compound, symmetry, case, theory, result
GeSiO4, C2, "+1.5% biaxial strain parallel to (001), zero out-of-plane strain", rigid-ion Morse (force field), strain-induced change in total energy 3.466 meV/atom; average in-plane stress (σxx + σyy)/2 (tensile > 0) 2.093 GPa
W3Se5S, -, "atomically thin sheet, strained +0.5% along both in-plane axes", DFT (PBE), "strain-induced change in total energy 0.745 meV/atom; average in-plane stress σ2D (+ tensile, − compressive) 0.741 N/m"